Compound, Space group, System, Theory, Remark, Result
hafnon (hafnium silicate), -, "N(O)–P(Si) center, charge -1, spin 1/2, about C1 symmetry, nucleus: O with 1 Si at 1.61 Å and 2 Hf at 2.18 to 2.19 Å, 2.19 Å from the atom with the most spin, the higher in isotropic coupling's size of 2 such", PBEsol on HSE06 geometries, "this charge is never the stable one; not a gapped ground state in this method; the sign means little, as η is near 1", C_Q(¹⁷O) -2.47 MHz
α-Al2O3, R-3c, "Ga on Al's site next to Y on Al's site, charge +1, spin 1/2, about C1 symmetry, nucleus: O with 2 Al at 1.86 to 1.94 Å, 1 Ga at 1.94 Å and 1 Y at 2.13 Å, 2.32 Å from the atom with the most spin", r2SCAN on HSE06 geometries, -, C_Q(¹⁷O) 2.42 MHz; spin-up minus spin-down electron count in the atom's Voronoi cell 0.144 electrons
HfZrO4, Pc, "N on O's site next to Ta on Hf's site, polar orthorhombic phase, Hf and Zr in alternate (001) planes, charge +1, spin 1/2, on the O site with 2 Hf and 1 Zr at a mean 2.11 Å, about C1 symmetry, nucleus: O with 2 Zr at 2.03 to 2.15 Å and 1 Hf at 2.14 Å, 2.86 Å from the atom with the most spin", r2SCAN on HSE06 geometries, this charge is never the stable one, C_Q(¹⁷O) 1.71 MHz; spin-up minus spin-down electron count in the atom's Voronoi cell 0.019 electrons
monoclinic ZrO2, P21/c, "Nb on Zr's site next to Si on Zr's site, charge 0, spin 1/2, about C1 symmetry, nucleus: O with 3 Zr at 2.13 to 2.21 Å and 1 Nb at 2.24 Å, 2.24 Å from the atom with the most spin", r2SCAN on HSE06 geometries, -, C_Q(¹⁷O) -1.36 MHz; spin-up minus spin-down electron count in the atom's Voronoi cell 0.028 electrons
ferroelectric orthorhombic hafnium oxide, -, "O(i)–O(i) center, charge +1, spin 1/2, about C1 symmetry, nucleus: O with 3 Hf at 2.04 to 2.18 Å, 2.44 Å from the atom with the most spin", r2SCAN on HSE06 geometries, this charge is never the stable one; the electron may be partly the host's own, C_Q(¹⁷O) 1.13 MHz; spin-up minus spin-down electron count in the atom's Voronoi cell 0.071 electrons